r²SCAN run on amorphous indium gallium oxide with an atomic In:Ga ratio of 1:1, Ga atom (neighbours O at 1.86, 1.88, 1.89, 1.97 and 1.98 Å; nearest metal Ga at 2.88 Å; 3.97 Å from the defect) at an O vacancy (charge +2; the missing O was bonded to 2 In and 1 Ga; nearest metals In at 2.1 Å, In at 2.7 Å, Ga at 3.0 Å, Ga at 3.0 Å and Ga at 3.2 Å) (remark: such values missed their lab check; a learned potential made the glass; includes a lasting rearrangement of the glass) finished: C_Q(⁷¹Ga) = 11.2 MHz, electric field gradient asymmetry parameter = 0.84
LAK on r2SCAN geometries run on amorphous oxide with a metal composition of In:Ga:Zn = 1:2:1, Ga atom (bonded to 4 O; 2.84 Å from the defect) at interstitial H (charge -1; as H on metal; nearest metals Ga at 1.6 Å, Ga at 1.8 Å, Ga at 2.8 Å, In at 3.0 Å and Ga at 3.2 Å) (remark: such values missed their lab check; a learned potential made the glass; usually not the lowest form at this charge) finished: C_Q(⁷¹Ga) = -17.9 MHz
LAK on r2SCAN geometries run on amorphous indium gallium oxide with an atomic In:Ga ratio of 1:2, Ga atom (bonded to 4 O; to 5 O without the defect; 2.37 Å from the defect) at an O vacancy holding two H (charge 0; as two H on metals; the missing O was bonded to 3 Ga; nearest metals Ga at 1.9 Å, Ga at 2.3 Å, Ga at 2.4 Å, Ga at 2.9 Å and Ga at 3.0 Å) (remark: such values missed their lab check; a learned potential made the glass) finished: C_Q(⁷¹Ga) = 30.3 MHz
LAK on r2SCAN geometries run on amorphous oxide with a metal composition of In:Ga:Zn = 2:3:1, Ga atom (bonded to 4 O; 3.90 Å from the defect) at an O vacancy (charge 0; the missing O was bonded to 2 Ga and 1 Zn; nearest metals Ga at 0.9 Å, Ga at 2.0 Å, Zn at 2.2 Å, Zn at 2.9 Å and Ga at 3.2 Å) (remark: such values missed their lab check; a learned potential made the glass; includes a lasting rearrangement of the glass) finished: C_Q(⁷¹Ga) = -15.3 MHz
r²SCAN run on amorphous oxide with a metal composition of In:Ga:Zn = 1:4:1, Ga atom (bonded to 4 O at 1.82 to 1.88 Å) (the 2nd highest in coupling of 3 such), quenched sample no. 3, free of defects (remark: such values missed their lab check; a learned potential made the glass) finished: C_Q(⁷¹Ga) = 19.9 MHz, electric field gradient asymmetry parameter = 0.17
r²SCAN run on amorphous Ga2O3, Ga atom (bonded to 4 O at 1.83 to 1.96 Å), quenched sample no. 7, free of defects (remark: such values missed their lab check; a learned potential made the glass) finished: C_Q(⁷¹Ga) = 22.8 MHz, electric field gradient asymmetry parameter = 0.46
HSE06 on r2SCAN geometries run on amorphous In-Ga-Zn oxide (In:Ga:Zn = 3:2:1), Ga atom (bonded to 4 O; 3.19 Å from the defect) at an O vacancy holding one H (charge -1; as H on metal; the missing O was bonded to 2 In, 1 Ga and 1 Zn; nearest metals Ga at 1.9 Å, Zn at 2.1 Å, In at 2.2 Å, In at 2.4 Å and In at 3.6 Å) (remark: such values missed their lab check; a learned potential made the glass; it may ionize in a larger cell; metals trap two of the electrons, and in HSE06 such forms are almost never as stable as charge +1; the sign means little, as η is near 1) finished: C_Q(⁷¹Ga) = 6.2 MHz
HSE06 on r2SCAN geometries run on amorphous gallium zinc oxide with an atomic Ga:Zn ratio of 2:1, Ga atom (bonded to 4 O; 2.90 Å from the defect) at interstitial H (charge -1; as H on metal; nearest metals Ga at 1.6 Å, Zn at 2.1 Å, Zn at 2.8 Å, Ga at 2.9 Å and Zn at 3.5 Å) (remark: such values missed their lab check; a learned potential made the glass; usually not the lowest form at this charge; includes a lasting rearrangement of the glass; the sign means little, as η is near 1) finished: C_Q(⁷¹Ga) = -20.6 MHz